Crystal, Case, Method, Remark, Magnitude of the change on doping in the vacuum-level step [eV]
freestanding (-111)-oriented monoclinic HfO2 (P21/c) thin film with a thickness of 6 cation layers, "with 2 H2O taken up on each face, doped with 2 N for O and 1 O vacancy per 44 Å² cell, dopants in the middle layers", PBEsol on r2SCAN+rVV10 geometries, not checked against measurements; sensitive to the arrangement of H, 0.28
a free-standing (-111) film of 6 cation layers cut from monoclinic (P21/c) ZrO2, "with 2 H2O taken up on each face, doped with 2 N for O and 1 O vacancy per 44 Å² cell, dopants in the middle layers", r2SCAN on r2SCAN+rVV10 geometries, not checked against measurements; sensitive to the arrangement of H, 0.23
freestanding (-111)-oriented monoclinic ZrO2 (P21/c) thin film with a thickness of 6 cation layers, "with 2 H2O taken up on each face, doped with 1 Si for Zr per 44 Å² cell, dopants in the middle layers", PBEsol on r2SCAN+rVV10 geometries, not checked against measurements; sensitive to the arrangement of H, 0.41